DFT results

gas-phase conversion of Hf(CH3O)4 to Hf(CH3O)3(CH3S) via protonolysis by CH3SH with release of CH3OH
functional: ωB97X-D3(BJ)
activation entropy ΔS‡ at 298 K and 1 bar for the singlet pathway from isolated reactants: -161.8 J/(mol K)
zero-point energy correction to the activation enthalpy from separated reactants (singlet pathway): -0.9 kJ/mol